According to HSE03, Sn3Lu5O (space group Fmmm) has a DOS within ~0.4 eV of EF of 0.499 states/eV per atom.
According to TM, anti-CdI2-type Ti2O has a DOS within ~0.4 eV of EF of 0.393 states/eV per atom.
According to HSE06, Ru3CoSc4C8 (space group I-42m) has a DOS within ~0.4 eV of EF of 0.331 states/eV per atom and a formation energy referenced to the P4/nmm phases of ScRuC2 and ScCoC2 of 1.521 meV atom⁻¹.
According to v2-sregTM, C substituting for N (site 7 of 8) in Ti5Cr3N8 (space group P4mm) (12.5% C) has a DOS within ~0.4 eV of EF of 0.454 states/eV per atom, a degree of spin polarisation around EF of 10.84 %, a net μ_spin per cell of 6.123 μB and a maximum site-projected spin moment of 2.250 μB.
According to HSE12, neutral antisite Au on the Zn sublattice (AuZn) in Zn6Au6Ca (space group P6/mmm) (39-atom cell) has a DOS within ~0.4 eV of EF of 0.273 states/eV per atom.
According to PBEsol, Cu5Rh (space group Cmmm) has a DOS within ~0.4 eV of EF of 0.570 states/eV per atom.
According to rVV10, neutral antisite S on the Mo sublattice (S_Mo) (next to 4 S and 2 Se) in VMoS2Se2 (space group Pm) (24-atom cell) has a DOS within ~0.4 eV of EF of 0.393 states/eV per atom, a degree of spin polarisation around EF of -17.95 %, a net μ_spin per cell of 3.556 μB and a maximum site-projected spin moment of 0.831 μB.
According to HSE06+D3(BJ), TaMo4S6Se4 (space group Cm) has a DOS within ~0.4 eV of EF of 0.174 states/eV per atom.
According to PBEsol, the neutral Ru vacancy (VRu) (site 1 of 4) in ordered Ta0.5Nb0.5Ru2Rh (space group Pmm2) (32-atom cell) has a DOS within ~0.4 eV of EF of 0.966 states/eV per atom.
At the rVV10 level, Ga2ZnPt2 (space group P-3m1) shows a DOS within ~0.4 eV of EF of 0.330 states/eV per atom.
According to LDA, Al at the In position (AlIn) in φ-In2Ag (25% Al) has a DOS within ~0.4 eV of EF of 0.383 states/eV per atom.
According to r2SCAN, Hf substituting for Nb in VNb2TaC4 (space group P4/mmm) (1 in 8) (remark: doubtful: the cells may differ in a second way, such as a distortion that only some of them made, so their differences needn't come from the stated change) has a DOS within ~0.4 eV of EF of 0.423 states/eV per atom.
At the optPBE-vdW level, Ag at the Si position (AgSi) in orthorhombic PtSi (space group Pnma) (1 in 16) shows a DOS within ~0.4 eV of EF of 0.235 states/eV per atom.
According to AM05, neutral antisite Zn on the Pt sublattice (ZnPt) (site 1 of 3) in AlZn3Pt4Sr2 (space group P-4m2) (40-atom cell) has a DOS within ~0.4 eV of EF of 0.389 states/eV per atom.
At the PBEsol level, W substituting for Mo in V5MoFe2 (space group I4/mmm) (1 in 4) shows a DOS within ~0.4 eV of EF of 0.811 states/eV per atom.
At the r2SCAN level, Co at the Cu position (CoCu) in CuPd2Sc (space group P4/mmm) (1 in 8) (remark: doubtful) shows a DOS within ~0.4 eV of EF of 0.170 states/eV per atom.